First-principles data

Pd4Sc3Y in P4/mmm, tetragonal / r²SCAN / lattice constant a: 4.710 Å / lattice constant c: 6.771 Å / density: 7.180 g/cm³ / mean distance to the nearest neighbour: 2.873 Å
PdTiGe in F-43m, cubic / RPA@r²SCAN / formation energy: -0.63 eV per atom
In2Ga2N3As in Pmm2 / PET-OMAD-S (machine-learned potential) (remark: without LO-TO splitting) / highest zone-center phonon: 556 cm⁻¹
Mn2CdHgS3Se in Pm, on the lattice of Zn2CdHgS3Se / MACE-MPA-0 (machine-learned potential) / lowest optical phonon at the zone centre (negative if imaginary): 24.76 cm⁻¹
Mg6CdZn2W3 in Fmmm, orthorhombic / HSE12 / volume: 17.2 Å³ per atom
La6MoO12 in R-3, at 8 GPa / PBEsol / volume: 14.8 Å³ per atom
AgCs2Cl in P4/mmm, tetragonal / PBEsol / static dielectric constant: 9.5
Cd4AsPAt2 in I-4 / HSE06 / formation energy: -0.49 eV per atom
CdZn3SSe2Te in P1, triclinic, +0.8% [001] uniaxial strain / r²SCAN0 / calculated smallest direct gap: 2.903 eV
ordered GaAs0.75P0.25 in Amm2, orthorhombic / HSE06 / volume: 23.5 Å³ per atom
Au3V in I4/mmm, tetragonal / optPBE-vdW (remark: not the ground state) / lowest optical phonon at the zone centre (negative if imaginary): 81.61 cm⁻¹
Sn3Si6C in Imm2, +3% biaxial strain in the (001) plane / PET-OMat-S (machine-learned potential) (remark: without LO-TO splitting) / highest zone-center phonon: 443 cm⁻¹
Fe3Mn2 in C2/m, monoclinic / HSE06 (remark: doubtful; without LO-TO splitting) / highest zone-center phonon: 247 cm⁻¹
orthorhombic CsPbBr3 in Pnma, -1.2% uniaxial strain along [100] / PET-OMAD-S+D3(BJ) (machine-learned potential) / energy relative to the unstrained cell: 0.235 meV/atom / uniaxial stress, positive in tension: -0.181 GPa
Mg3Zn2Se5 in R-3m / MACE-MPA-0 (machine-learned potential) / formation energy: -0.90 eV per atom
Zn5Cu4 in I4/mmm / HSE06 / density of states within about 0.2 eV of the Fermi level: 0.185 states/eV per atom